{"compound": "a-In–Ga–Zn–O with cation ratio In:Ga:Zn = 1:3:6", "system": "O atom (bonded to 1 In, 1 Ga and 2 Zn; 3.21 Å from the defect) at interstitial H (charge +1; as a hydroxyl; nearest metals Zn at 2.4 Å, Ga at 2.4 Å, Ga at 2.5 Å, Ga at 2.5 Å and Zn at 2.6 Å)", "method": "r2SCAN", "remark": "not checked against measurements; a learned potential made the glass; includes a lasting rearrangement of the glass; without the cell's charged background, about 0.2 eV higher per unit of positive charge; with the core hole its sign may differ", "O 1s BE shift (initial state only) vs. mean O BE of the defect-free film [eV]": 0.22, "O 1s binding energy shift in the initial-state approximation, relative to the same atom without the defect [eV]": 0.01}
{"compound": "amorphous InGaZnO4 of low density (5.53 g/cm³)", "system": "O atom (bonded to 1 In, 1 Ga and 2 Zn; 3.01 Å from the defect) at interstitial H (charge -1; as H on metal; nearest metals Zn at 1.7 Å, Zn at 1.9 Å, Zn at 2.1 Å, Ga at 2.7 Å and Zn at 2.7 Å)", "method": "r2SCAN", "remark": "not checked against measurements; a learned potential made the glass; usually not the lowest form at this charge; without the cell's charged background, about 0.2 eV higher per unit of positive charge; with the core hole its sign may differ", "O 1s BE shift (initial state only) vs. mean O BE of the defect-free film [eV]": -0.64, "O 1s binding energy shift in the initial-state approximation, relative to the same atom without the defect [eV]": -0.20}
{"compound": "amorphous In-Zn mixed oxide with a molar In-to-Zn ratio of 1:1", "system": "O atom (bonded to 3 In; to 3 In and 1 Zn without the defect; 3.32 Å from the defect) at interstitial H (charge -1; as a hydroxyl; nearest metals Zn at 2.2 Å, Zn at 2.4 Å, In at 2.6 Å, In at 2.6 Å and In at 2.7 Å)", "method": "r2SCAN", "remark": "not checked against measurements; a learned potential made the glass; metals trap two of the electrons, and in HSE06 such forms are almost never as stable as charge +1; includes a lasting rearrangement of the glass; without the cell's charged background, about 0.2 eV higher per unit of positive charge; with the core hole its sign may differ", "O 1s BE shift (initial state only) vs. mean O BE of the defect-free film [eV]": -0.22, "O 1s binding energy shift in the initial-state approximation, relative to the same atom without the defect [eV]": -0.54}
{"compound": "non-crystalline Ga2O3", "system": "O atom (bonded to 3 Ga; 2.52 Å from the defect) at an O vacancy (charge +2; the missing O was bonded to 3 Ga; nearest metals Ga at 2.2 Å, Ga at 2.4 Å, Ga at 2.7 Å, Ga at 3.4 Å and Ga at 3.5 Å)", "method": "r2SCAN", "remark": "not checked against measurements; a learned potential made the glass; without the cell's charged background, about 0.2 eV higher per unit of positive charge; with the core hole its sign may differ", "O 1s BE shift (initial state only) vs. mean O BE of the defect-free film [eV]": 0.09, "O 1s binding energy shift in the initial-state approximation, relative to the same atom without the defect [eV]": 0.16}
{"compound": "amorphous In-Ga mixed oxide with a molar In-to-Ga ratio of 2:1", "system": "O atom (bonded to 4 In; 3.23 Å from the defect) at interstitial H (charge -1; as a hydroxyl; nearest metals In at 2.5 Å, Ga at 2.5 Å, In at 2.6 Å, In at 2.6 Å and In at 2.9 Å)", "method": "r2SCAN", "remark": "not checked against measurements; a learned potential made the glass; it may ionize in a larger cell; metals trap two of the electrons, and in HSE06 such forms are almost never as stable as charge +1; includes a lasting rearrangement of the glass; without the cell's charged background, about 0.2 eV higher per unit of positive charge; with the core hole its sign may differ", "O 1s BE shift (initial state only) vs. mean O BE of the defect-free film [eV]": -0.15, "O 1s binding energy shift in the initial-state approximation, relative to the same atom without the defect [eV]": -0.12}
{"compound": "a-In–Ga–Zn–O with cation ratio In:Ga:Zn = 2:1:1", "system": "O atom (bonded to 2 In, 1 Ga and 1 Zn; 2.87 Å from the defect) at an O vacancy (charge +2; the missing O was bonded to 2 In and 2 Zn; nearest metals Zn at 2.2 Å, Zn at 2.4 Å, In at 2.5 Å, In at 2.7 Å and Ga at 2.9 Å)", "method": "r2SCAN", "remark": "not checked against measurements; a learned potential made the glass; includes a lasting rearrangement of the glass; without the cell's charged background, about 0.2 eV higher per unit of positive charge; with the core hole its sign may differ", "O 1s BE shift (initial state only) vs. mean O BE of the defect-free film [eV]": 0.25, "O 1s binding energy shift in the initial-state approximation, relative to the same atom without the defect [eV]": 0.28}
{"compound": "amorphous Ga-Zn mixed oxide with a molar Ga-to-Zn ratio of 2:1", "system": "O atom (bonded to 2 Ga and 2 Zn; to 2 Ga and 1 Zn without the defect; 3.64 Å from the defect) at an O vacancy holding one H (charge -1; as H on metal; the missing O was bonded to 2 Ga and 1 Zn; nearest metals Ga at 1.3 Å, Ga at 2.0 Å, Zn at 2.1 Å, Ga at 3.1 Å and Ga at 3.3 Å)", "method": "r2SCAN", "remark": "not checked against measurements; a learned potential made the glass; metals trap two of the electrons, and in HSE06 such forms are almost never as stable as charge +1; without the cell's charged background, about 0.2 eV higher per unit of positive charge; with the core hole its sign may differ", "O 1s BE shift (initial state only) vs. mean O BE of the defect-free film [eV]": 0.43, "O 1s binding energy shift in the initial-state approximation, relative to the same atom without the defect [eV]": 0.31}
{"compound": "a-In–Ga–Zn–O with cation ratio In:Ga:Zn = 1:1:4", "system": "O atom (bonded to 1 Ga and 2 Zn; 3.70 Å from the defect) at an O vacancy (charge 0; the missing O was bonded to 1 Ga and 2 Zn; nearest metals Zn at 1.5 Å, Ga at 1.6 Å, Zn at 1.8 Å, Zn at 3.4 Å and In at 3.6 Å)", "method": "r2SCAN", "remark": "not checked against measurements; a learned potential made the glass; with the core hole its sign may differ", "O 1s BE shift (initial state only) vs. mean O BE of the defect-free film [eV]": -0.36, "O 1s binding energy shift in the initial-state approximation, relative to the same atom without the defect [eV]": 0.01}
{"compound": "a-In–Ga–Zn–O with cation ratio In:Ga:Zn = 1:2:1", "system": "O atom (of a hydroxyl; neighbours Ga at 2.03 Å (which has 5 O), Ga at 2.05 Å (5 O), Zn at 2.22 Å (5 O); H at 0.981 Å; 0.98 Å from the defect) at interstitial H (charge +1; as a hydroxyl; nearest metals Ga at 2.4 Å, Ga at 2.4 Å, Zn at 2.4 Å, Ga at 2.7 Å and Zn at 2.9 Å)", "method": "r2SCAN", "remark": "not checked against measurements; a learned potential made the glass; without the cell's charged background, about 0.2 eV higher per unit of positive charge; with the core hole its sign may differ", "O 1s BE shift (initial state only) vs. mean O BE of the defect-free film [eV]": 0.48, "O 1s binding energy shift in the initial-state approximation, relative to the same atom without the defect [eV]": 1.42}
{"compound": "a-In–Ga–Zn–O with cation ratio In:Ga:Zn = 3:1:2", "system": "O atom (bonded to 1 In, 1 Ga and 1 Zn; 3.77 Å from the defect) at an O vacancy holding two H (charge +2; as one H on metal and a hydroxyl; the missing O was bonded to 2 In and 1 Ga; nearest metals Ga at 1.8 Å, In at 2.2 Å, In at 2.4 Å, Ga at 3.4 Å and Zn at 3.5 Å)", "method": "r2SCAN", "remark": "not checked against measurements; a learned potential made the glass; without the cell's charged background, about 0.2 eV higher per unit of positive charge; with the core hole its sign may differ", "O 1s BE shift (initial state only) vs. mean O BE of the defect-free film [eV]": -0.07, "O 1s binding energy shift in the initial-state approximation, relative to the same atom without the defect [eV]": 0.27}
{"compound": "a-In–Ga–Zn–O with cation ratio In:Ga:Zn = 1:3:2", "system": "O atom (bonded to 1 In, 2 Ga and 1 Zn; 2.40 Å from the defect) at an O vacancy holding two H (charge +2; as one H on metal and a hydroxyl; the missing O was bonded to 2 In and 1 Ga; nearest metals Ga at 1.9 Å, In at 2.1 Å, In at 2.2 Å, Ga at 3.2 Å and Ga at 3.2 Å)", "method": "r2SCAN", "remark": "not checked against measurements; a learned potential made the glass; without the cell's charged background, about 0.2 eV higher per unit of positive charge; with the core hole its sign may differ", "O 1s BE shift (initial state only) vs. mean O BE of the defect-free film [eV]": 0.86, "O 1s binding energy shift in the initial-state approximation, relative to the same atom without the defect [eV]": 0.68}
{"compound": "a-In–Ga–Zn–O with cation ratio In:Ga:Zn = 2:1:3", "system": "O atom (bonded to 1 In and 3 Zn; 2.40 Å from the defect) at interstitial H (charge -1; as H on metal; nearest metals Zn at 1.6 Å, Zn at 1.9 Å, Zn at 2.1 Å, Zn at 2.3 Å and Zn at 3.0 Å)", "method": "r2SCAN", "remark": "not checked against measurements; a learned potential made the glass; usually not the lowest form at this charge; without the cell's charged background, about 0.2 eV higher per unit of positive charge; with the core hole its sign may differ", "O 1s BE shift (initial state only) vs. mean O BE of the defect-free film [eV]": 0.31, "O 1s binding energy shift in the initial-state approximation, relative to the same atom without the defect [eV]": -0.26}